Computed values

Na2AgOsCl8 (space group P2/m) by r2SCAN+rVV10 -> electron occupation of the 4d subshell per silver atom 9.7, centroid of the occupied Ag 4d PDOS (E_VBM = 0) -2.64 eV, electron occupation of the 5d subshell per osmium atom 5.9, centroid of the occupied Os 5d PDOS (E_VBM = 0) -4.29 eV, electron occupation of the 3p subshell per chlorine atom 5.4, centroid of the occupied Cl 3p PDOS (E_VBM = 0) -3.03 eV
La4SbNSe2 (space group Cmcm) by r2SCAN+rVV10 -> electron occupation of the 5p subshell per antimony atom 3.8, mean energy of the filled antimony 5p states measured from the Fermi level -2.21 eV, electron occupation of the 2p subshell per nitrogen atom 3.8, mean energy of the filled nitrogen 2p states measured from the Fermi level -2.92 eV, electron occupation of the 4p subshell per selenium atom 4.5, mean energy of the filled selenium 4p states measured from the Fermi level -4.34 eV
MgAu2Al (space group P4/mmm) by r2SCAN -> electron occupation of the 5d subshell per gold atom 9.7, mean energy of the filled gold 5d states measured from the Fermi level -5.64 eV, electron occupation of the 3p subshell per aluminum atom 2.6, mean energy of the filled aluminum 3p states measured from the Fermi level -4.87 eV
Ba2CrCl6 (space group P21/c) by r2SCAN+U+rVV10 -> electron occupation of the 5p subshell per barium atom 6.0, centroid of the occupied Ba 5p PDOS (E_VBM = 0) -12.69 eV, electron occupation of the 3d subshell per chromium atom 4.6, centroid of the occupied Cr 3d PDOS (E_VBM = 0) -1.99 eV, electron occupation of the 3p subshell per chlorine atom 5.7, centroid of the occupied Cl 3p PDOS (E_VBM = 0) -3.57 eV
Ti2PtIn (space group P4/mmm) by r2SCAN -> electron occupation of the 3d subshell per titanium atom 2.9, mean energy of the filled titanium 3d states measured from the Fermi level -1.67 eV, electron occupation of the 5d subshell per platinum atom 8.9, mean energy of the filled platinum 5d states measured from the Fermi level -3.66 eV, electron occupation of the 5s subshell per indium atom 1.2, mean energy of the filled indium 5s states measured from the Fermi level -6.53 eV
Ca3PdSb2 (space group Pnma) by r2SCAN+rVV10 -> electron occupation of the 4d subshell per palladium atom 9.6, centroid of the occupied Pd 4d PDOS (E_VBM = 0) -2.97 eV, electron occupation of the 5s subshell per antimony atom 1.7, centroid of the occupied Sb 5s PDOS (E_VBM = 0) -9.27 eV, electron occupation of the 5p subshell per antimony atom 4.7, centroid of the occupied Sb 5p PDOS (E_VBM = 0) -2.28 eV
ScGa5Al (space group P4/mmm) by r2SCAN -> electron occupation of the 3d subshell per scandium atom 2.0, mean energy of the filled scandium 3d states measured from the Fermi level -2.60 eV, electron occupation of the 4s subshell per gallium atom 1.2, mean energy of the filled gallium 4s states measured from the Fermi level -6.16 eV, electron occupation of the 4p subshell per gallium atom 2.0, mean energy of the filled gallium 4p states measured from the Fermi level -3.95 eV
Ti2MnGe2 (space group P4/mbm) by r2SCAN -> electron occupation of the 4p subshell per germanium atom 3.2, mean energy of the filled germanium 4p states measured from the Fermi level -3.58 eV
Sr3Pt2Ge2 (space group Immm) by r2SCAN -> electron occupation of the 5d subshell per platinum atom 9.3, mean energy of the filled platinum 5d states measured from the Fermi level -3.15 eV, electron occupation of the 4s subshell per germanium atom 1.6, mean energy of the filled germanium 4s states measured from the Fermi level -8.61 eV, electron occupation of the 4p subshell per germanium atom 3.3, mean energy of the filled germanium 4p states measured from the Fermi level -2.94 eV
Sc4AuC2S (space group P-6m2) by r2SCAN -> electron occupation of the 3d subshell per scandium atom 1.7, mean energy of the filled scandium 3d states measured from the Fermi level -2.86 eV, electron occupation of the 5d subshell per gold atom 9.7, mean energy of the filled gold 5d states measured from the Fermi level -4.98 eV, electron occupation of the 2p subshell per carbon atom 3.5, mean energy of the filled carbon 2p states measured from the Fermi level -2.14 eV
MgMnGa (space group P21/m) by r2SCAN -> electron occupation of the 3d subshell per manganese atom 5.6, mean energy of the filled manganese 3d states measured from the Fermi level -3.31 eV, electron occupation of the 4s subshell per gallium atom 1.5, mean energy of the filled gallium 4s states measured from the Fermi level -6.67 eV, electron occupation of the 4p subshell per gallium atom 3.2, mean energy of the filled gallium 4p states measured from the Fermi level -2.83 eV
CeAl2Ge2 (space group P-3m1) by r2SCAN -> electron occupation of the 5d subshell per cerium atom 2.1, mean energy of the filled cerium 5d states measured from the Fermi level -2.85 eV, electron occupation of the 4f subshell per cerium atom 1.2, mean energy of the filled cerium 4f states measured from the Fermi level -0.55 eV, electron occupation of the 3p subshell per aluminum atom 1.8, mean energy of the filled aluminum 3p states measured from the Fermi level -4.82 eV